{"formula": "NaNbS6", "sg": "Cc", "xc": "r2SCAN", "E(VB) − E(VB−1) [eV]": 0.04}
{"formula": "Co2SiP", "sg": "P21/c", "xc": "r2SCAN", "interband imaginary permittivity ε″ at 3 eV": 12, "interband imaginary permittivity ε″ at 5 eV": 13}
{"formula": "SrZnSb2", "sg": "I4/mmm", "xc": "r2SCAN+rVV10", "L*": 63, "CIE 1976 a* coordinate": 2, "colour coordinate b*": -17, "CIELAB chroma": 17}
{"formula": "Sc3Pd2Al3Si", "sg": "P-62m", "xc": "r2SCAN", "nearest-neighbour Al–Si distance [Å]": 2.59, "nearest-neighbour Pd–Al distance [Å]": 2.66, "nearest-neighbour Sc–Si distance [Å]": 2.81}
{"formula": "TlV3O8", "sg": "P21/m", "xc": "r2SCAN+SOC", "valence-band spin splitting Δv [meV]": 0.00, "valence-band spin-splitting strength αv [eV Å]": 0.00, "energy separation of the spin-split conduction bands [meV]": 0.00, "conduction band spin splitting parameter αc [eV Å]": 0.00}
{"formula": "Gd4NS3Cl3", "sg": "P63mc", "xc": "r2SCAN", "formation energy per atom [eV/atom]": -2.40}
{"formula": "Sc2MgCu2Au2Al", "sg": "P-4m2", "xc": "r2SCAN", "optical reflectivity R at 450 nm [%]": 36, "optical reflectivity R at 550 nm [%]": 47, "optical reflectivity R at 633 nm [%]": 61, "optical reflectivity R at 650 nm [%]": 63}
{"formula": "Ba2Sc3Sn4", "sg": "P21/c", "case": "119Sn Mössbauer spectrum", "xc": "r2SCAN", "average Mössbauer isomer shift (IS) referenced to CaSnO3 or SnO2 [mm/s]": 1.92}
{"formula": "Nb2CoPt9", "sg": "P4/mmm", "xc": "r2SCAN", "mean atomic volume [Å³/atom]": 15.3}
{"formula": "Ba2CaFeO6", "sg": "Fm-3m", "xc": "r2SCAN", "site-averaged Fe spin moment (incl. induced contributions) [μ_B]": 3.99}
{"formula": "RbKI2", "sg": "R-3m", "xc": "r2SCAN+rVV10", "avg. Bader vol. (Rb) [Å³]": 30.5, "avg. Bader vol. (K) [Å³]": 23.2, "avg. Bader vol. (I) [Å³]": 63.8}
{"formula": "CsRbCdCl4", "sg": "I4mm", "xc": "r2SCAN+rVV10 shifted to the HSE06 gap", "long-wavelength limit of the optical refractive index n∞": 1.68, "high-frequency relative permittivity": 2.82, "refractive index n (λ = 589 nm)": 1.70, "double refraction at long wavelengths": 0.006, "optical anisotropy Δn (589 nm)": 0.007, "Abbe's number": 39}
{"formula": "Y2AgTe", "sg": "Cmcm", "xc": "r2SCAN+rVV10", "interband imaginary permittivity ε″ at 0.5 eV": 58, "interband imaginary permittivity ε″ at 0.75 eV": 33, "interband imaginary permittivity ε″ at 1 eV": 22, "interband imaginary permittivity ε″ at 1.25 eV": 19, "interband imaginary permittivity ε″ at 1.5 eV": 13, "interband imaginary permittivity ε″ at 2 eV": 6.8}
{"formula": "CrMn2CoN", "sg": "P4/mmm", "xc": "r2SCAN", "partial DOS of Cr 3d states at EF per eV and Cr atom": 0.55, "partial DOS of Mn 3d states at EF per eV and Mn atom": 0.42, "partial DOS of Co 3d states at EF per eV and Co atom": 0.62, "partial DOS of N 2p states at EF per eV and N atom": 0.063}
{"formula": "Pa2NiC2", "sg": "I4/mmm", "xc": "r2SCAN", "mean atomic volume [Å³/atom]": 15.3}
{"formula": "iridium", "sg": "P42/mnm", "xc": "r2SCAN", "electronic density of states N(EF) with SO coupling [per eV per atom]": 1.18, "E_coh with spin-orbit coupling [eV/atom]": 6.24, "measured": "Ir (Fm-3m): cohesive energy 665.7 kJ/mol (sublimation enthalpy)"}
{"formula": "Cs2Ba2PuO6", "sg": "C2/m", "xc": "r2SCAN", "magnetic polarization J [T]": 0.091}
{"formula": "cobalt chromate", "sg": "Cmcm", "xc": "r2SCAN+U", "Néel temperature TN [K]": 10, "mean-field critical temperature [K]": 35, "asymptotic Curie temperature [K]": -11, "magnon bandwidth W [meV]": 6.6, "fastest spin-wave speed [km s⁻¹]": 2.2, "measured": "CoCrO4 (phase not stated): Néel temperature 14 K"}
{"formula": "LaCu9Ag2", "sg": "R-3m", "xc": "r2SCAN", "interband imaginary permittivity ε″ at 0.5 eV": 139, "interband imaginary permittivity ε″ at 0.75 eV": 65, "interband imaginary permittivity ε″ at 1 eV": 40, "interband imaginary permittivity ε″ at 1.25 eV": 30, "interband imaginary permittivity ε″ at 1.5 eV": 23, "interband imaginary permittivity ε″ at 2 eV": 13}
{"formula": "SrTi2N3", "sg": "Immm", "xc": "r2SCAN", "bulk modulus K [GPa]": 178}
{"formula": "Rb2K2ZnSb2", "sg": "R-3m", "xc": "r2SCAN+rVV10", "me* [mₑ]": 0.26}
{"formula": "Rb2Mg3GeP4", "sg": "C222", "xc": "r2SCAN+rVV10 shifted to the HSE06 gap", "refractive index na at 589 nm": 2.97, "index of refraction along b at a wavelength of 589 nm": 2.83, "refractive index along the c axis at 589 nm": 2.98}
{"formula": "SrTcPH", "sg": "P4/nmm", "xc": "r2SCAN", "unscreened plasma frequency [eV]": 3.60, "root-mean-square Fermi velocity [×10⁵ m/s]": 4.61, "interconnect figure of merit ρλ [×10⁻¹⁶ Ω m²]": 18.2, "lowest plasma frequency ωp [eV]": 0.88, "maximum plasma frequency [eV]": 4.37, "best-axis ρλ [×10⁻¹⁶ Ω m²]": 12.5}
{"formula": "Pd3InSb2", "sg": "Cmcm", "xc": "r2SCAN", "avg. Bader vol. (Pd) [Å³]": 19.2, "avg. Bader vol. (In) [Å³]": 19.5, "avg. Bader vol. (Sb) [Å³]": 22.4}
{"formula": "Ta3InC2", "sg": "P63/mmc", "xc": "r2SCAN", "interband imaginary permittivity ε″ at 0.5 eV": 40, "interband imaginary permittivity ε″ at 0.75 eV": 37, "interband imaginary permittivity ε″ at 1 eV": 33, "interband imaginary permittivity ε″ at 1.25 eV": 28, "interband imaginary permittivity ε″ at 1.5 eV": 29, "interband imaginary permittivity ε″ at 2 eV": 27}
{"formula": "CoAlSi", "sg": "P21/m", "xc": "r2SCAN", "nearest-neighbour Co–Si distance [Å]": 2.25, "nearest-neighbour Co–Al distance [Å]": 2.41}
{"formula": "Ba3Si2B6O16", "sg": "P-1", "xc": "r2SCAN", "electron effective mass me* at 33° from the (001) normal [mₑ]": 0.52, "conduction-band effective mass at 33° from the a axis [mₑ]": 0.67, "conduction-band effective mass at 9° to the b direction [mₑ]": 0.79}
{"formula": "LaYRhGa", "sg": "Amm2", "xc": "r2SCAN", "⟨q_Bader⟩(La) [e]": 1.19, "⟨q_Bader⟩(Y) [e]": 1.55, "⟨q_Bader⟩(Rh) [e]": -1.59, "⟨q_Bader⟩(Ga) [e]": -1.16}
{"formula": "antifluorite Rb2O", "sg": "Fm-3m", "xc": "HSE06", "calculated band gap [eV]": 2.78}
{"formula": "La3Ni4In7", "sg": "C2/m", "xc": "r2SCAN", "⟨q_Bader⟩(La) [e]": 1.41, "⟨q_Bader⟩(Ni) [e]": -0.73, "⟨q_Bader⟩(In) [e]": -0.19}
{"formula": "dipotassium molybdate", "sg": "C2/m", "xc": "r2SCAN", "K 3p orbital occupancy per atom": 6.0, "VBM-referenced center of mass of the occupied K 3p partial DOS [eV]": -10.99, "Mo 4d orbital occupancy per atom": 3.5, "VBM-referenced center of mass of the occupied Mo 4d partial DOS [eV]": -3.14, "O 2p orbital occupancy per atom": 4.9, "VBM-referenced center of mass of the occupied O 2p partial DOS [eV]": -1.43}
{"formula": "ScPd5", "sg": "P-62m", "xc": "r2SCAN", "avg. Bader vol. (Sc) [Å³]": 9.9, "avg. Bader vol. (Pd) [Å³]": 16.6}